First-principles data

- α-quartz SiO2 (P3221), Al on Si's site next to C on Si's site, net spin 1 μB at charge 0 and 0 μB at charge -1: r²SCAN (remark: such values missed their lab check) relaxation energy (charge -1, from the geometry of charge 0) 2.33 eV
- monoclinic hafnium dioxide, complex of a Mg dopant on a Hf site and a Nb dopant on a Hf site (MgHf–NbHf), charge -2, spin 1/2, about C1 symmetry, nucleus: Hf with 7 O at 2.06 to 2.27 Å, 3.28 Å from the atom with the most spin: r2SCAN on HSE06 geometries (remark: hardly checked against measurements for such a metal; the isotropic part lacks core polarization) isotropic ¹⁷⁷Hf hyperfine coupling a 9.19 MHz, axial ¹⁷⁷Hf hyperfine coupling b (A∥ = a + 2b) 0.23 MHz